First-principles data

Calculations on Pb<sub>In</sub> in GaInO<sub>3</sub> II (25% Pb-doped) with r²SCAN yield an a of 3.353 Å, a cell parameter along the c axis of 12.19 Å, a mean dopant-site bond length (CN = 6) of 2.314 Å and a relative variation of the volume per atom of 3.181 %.

Calculations on CaAuAl (P4/nmm) with r²SCAN yield an a of 4.309 Å, a cell parameter along the c axis of 7.134 Å, a density ρ of 6.618 g/cc, a mean nearest-neighbour (NN) spacing of 2.802 Å and a min. internuclear distance of 2.615 Å.

Calculations on Ge<sub>Sn</sub> (site 2 of 3) in Sn<sub>8</sub>La<sub>2</sub>Mg (Cmmm) (1 out of 24) with PBEsol yield an a of 6.537 Å, a lattice parameter b of 6.548 Å, a cell parameter along the c axis of 13.70 Å, a mean dopant-site bond length (CN = 12) of 3.303 Å and a relative variation of the volume per atom of -0.240 %.

With PBEsol, we obtain for Zn substituting for Ni (site 3 of 4) in Fe3Co2Ni7 (Pm) (1 in 14) an a of 4.950 Å, a lattice parameter b of 3.486 Å, a cell parameter along the c axis of 7.800 Å, a mean dopant-site bond length (CN = 12) of 2.500 Å and a relative variation of the volume per atom of 0.875 %.

Calculations on N<sub>O</sub> (1-fold site) in CaSrS<sub>2</sub>O<sub>8</sub> (P-3m1) (1 out of 24) with r²SCAN yield an a of 5.278 Å, a cell parameter along the c axis of 7.398 Å, an avg. dopant–NN distance of 1.551 Å and a relative variation of the volume per atom of 0.364 %.

Calculations on Ag<sub>Si</sub> (site 2 of 3) in orthorhombic BaSi<sub>2</sub> (1 out of 16) with r²SCAN yield an a of 8.920 Å, a lattice parameter b of 6.794 Å, a cell parameter along the c axis of 11.68 Å, a mean dopant-site bond length (CN = 3) of 2.668 Å and a relative variation of the volume per atom of -0.300 %.

With r²SCAN, we obtain for Cr<sub>Pt</sub> in fluorite-type In<sub>2</sub>Pt (1 out of 8) an a of 6.429 Å, a mean dopant-site bond length (CN = 8) of 2.823 Å and a relative variation of the volume per atom of 1.197 %.

Calculations on MoW<sub>3</sub>S<sub>2</sub>Se<sub>6</sub> (Cm) with r²SCAN+D3(BJ) yield an a of 6.523 Å, a lattice parameter b of 25.91 Å and a cell parameter along the c axis of 3.264 Å.